DFT results

Compound; Case; Theory; Remark; W 4f7/2 XPS peak position on a Fermi-referenced binding-energy scale calibrated with one measured line [eV]; W 4f7/2 CLS relative to the substrate component [eV]
clean W(110) surface; "surface W atom (bonded to H and 10 W, and to N of the adsorbate; 0.1 Å above the adsorbate-free surface's top heavy atom) beside reacted NH2 (split into NH (on W) and H (on W)), adsorption density 0.88 nm⁻²"; RPBE ΔSCF on r2SCAN+rVV10 geometries; "its lab check passed, but had no case like this; other products may be lower"; 31.41; 0.01